Computed values

At the r2SCAN+rVV10 level, TlGa2UBr8 [P2/m, no. 10] shows a hole effective mass along b of 1.1 m0, a hole band mass in a direction inclined at 14° to [100] of 1.3 m0 and a m$_h$ at 14° to the (001) plane normal of 1.4 m0.
According to r2SCAN, Ac2CdOsO8 [P-1] has a hole effective mass at 11° from [11−1] of 1.3 m0, a hole effective mass at 30° from [1−11] of 3.0 m0 and a hole effective mass at 17° from [011] of 5.6 m0.